DFT results

bare Mo(110) surface, surface Mo atom (bonded to 10 Mo, and to Zn of the adsorbate; level with the adsorbate-free surface's top heavy atom; one of 3 alike) beside the adsorbed product of the step ZnEt2 → ZnEt* + Et*, 0.89 nm⁻² coverage; RPBE ΔSCF on r2SCAN+rVV10 geometries (remark: its lab check passed, but had no case like this; the product may have lower forms); Mo 3d5/2 core-level binding energy (CLBE, Fermi-level reference, aligned to one measured peak) 227.62 eV; Mo 3d5/2 BE shift from the substrate signal -0.28 eV